Simulation summary

When an In atom (neighbours O at 2.14, 2.17, 2.17, 2.17, 2.23 and 2.27 Å; nearest metal Zn at 3.01 Å; 7.01 Å from the defect) at an O vacancy (charge +1; the missing O was bonded to 1 In, 1 Ga and 1 Zn; nearest metals In at 2.1 Å, Ga at 2.2 Å, Zn at 2.4 Å, Zn at 3.2 Å and Ga at 3.2 Å) in a-InGaZnO (In:Ga:Zn = 1:3:6) is calculated with r2SCAN (remark: a learned potential made the glass; it may ionize in a larger cell; this form is never the stable one in HSE06), the net s spin on the atom (in its PAW sphere) is 0.002 electrons, the net p spin on the atom (in its PAW sphere) is 0.000 electrons and the net d spin on the atom (in its PAW sphere) is 0.000 electrons. When an In atom (neighbours O at 2.10, 2.12, 2.14, 2.20, 2.23 and 2.27 Å; nearest metal In at 3.07 Å; 4.95 Å from the defect) at an O vacancy (charge +1; the missing O was bonded to 1 Ga and 3 Zn; nearest metals Ga at 1.6 Å, Zn at 2.0 Å, Zn at 2.1 Å, Zn at 2.3 Å and Zn at 3.3 Å) in a-InGaZnO (In:Ga:Zn = 1:1:2) is calculated with HSE06 on r²SCAN geometries (remark: a learned potential made the glass; this form is never the stable one in HSE06), the net s spin on the atom (in its PAW sphere) is 0.002 electrons, the net p spin on the atom (in its PAW sphere) is 0.001 electrons and the net d spin on the atom (in its PAW sphere) is 0.001 electrons. When a Zn atom (neighbours O at 1.97, 1.98, 2.07 and 2.10 Å; nearest metal Ga at 2.83 Å; 4.38 Å from the defect) at an O vacancy (charge +1; the missing O was bonded to 1 In, 1 Ga and 2 Zn; nearest metals Ga at 1.6 Å, Zn at 2.1 Å, In at 2.3 Å, Zn at 2.7 Å and Ga at 3.4 Å) in InGaZnO$_{4}$ quenched into the amorphous state at 270 K ps⁻¹ is calculated with r2SCAN (remark: a learned potential made the glass; the structure isn't a minimum in HSE06; this form is never the stable one in HSE06), the net s spin on the atom (in its PAW sphere) is 0.002 electrons, the net p spin on the atom (in its PAW sphere) is 0.000 electrons and the net d spin on the atom (in its PAW sphere) is 0.002 electrons. We ran LAK on r²SCAN geometries on a Zn atom (neighbours O at 1.97, 1.97, 1.99 and 2.01 Å; nearest metal Zn at 2.75 Å; 2.27 Å from the defect) at interstitial H (charge 0; as H on metal; nearest metals Zn at 1.7 Å, In at 2.0 Å, Zn at 2.3 Å, In at 2.8 Å and In at 2.9 Å) in a-InZnO (In:Zn = 1:2) (remark: a learned potential made the glass; the structure isn't a minimum in HSE06; this form is never the stable one in HSE06) and found that its net s spin on the atom (in its PAW sphere) is -0.003 electrons, its net p spin on the atom (in its PAW sphere) is -0.003 electrons and its net d spin on the atom (in its PAW sphere) is 0.006 electrons.